First-principles data

VCoNiRh (Pmmm) | r²SCAN + spin-orbit coupling | magnetic anisotropy energy density: 0.0009 MJ/m³ | magnetic anisotropy energy (MAE): 0.0001 meV per magnetic atom
CoNi5Pd12 (Cmmm) | r²SCAN + spin-orbit coupling | magnetic anisotropy energy density: 0.069 MJ/m³ | magnetic anisotropy energy (MAE): 0.018 meV per magnetic atom
FeRh2Pt6 (P42/mnm) | r²SCAN + spin-orbit coupling | magnetic anisotropy energy density: -1.92 MJ/m³ | magnetic anisotropy energy (MAE): -1.6 meV per magnetic atom
LaCoAsN (P4/nmm) | r²SCAN + spin-orbit coupling | magnetic anisotropy energy density: -0.27 MJ/m³ | magnetic anisotropy energy (MAE): -0.11 meV per magnetic atom
Na4Bi3VSe8 (R-3m) | r²SCAN + spin-orbit coupling | magnetic anisotropy energy density: -0.097 MJ/m³ | magnetic anisotropy energy (MAE): -0.24 meV per magnetic atom
HfCo4Ge2 (P4_2/mnm) | r²SCAN + spin-orbit coupling | magnetic anisotropy energy density: 1.68 MJ/m³ | magnetic anisotropy energy (MAE): 0.24 meV per magnetic atom | anisotropy field Ba: 5.3 T | magnetic hardness parameter κ: 1.83 | BH_max limit: 126 kJ/m³
NbMnCo2 (P4/mmm) | r²SCAN + spin-orbit coupling | magnetic anisotropy energy density: 0.25 MJ/m³ | magnetic anisotropy energy (MAE): 0.027 meV per magnetic atom | anisotropy field Ba: 0.48 T | magnetic hardness parameter κ: 0.43 | BH_max limit: 310 kJ/m³
ScFePd4Ga2 (P4/mmm) | r²SCAN + spin-orbit coupling | magnetic anisotropy energy density: -0.26 MJ/m³ | magnetic anisotropy energy (MAE): -0.20 meV per magnetic atom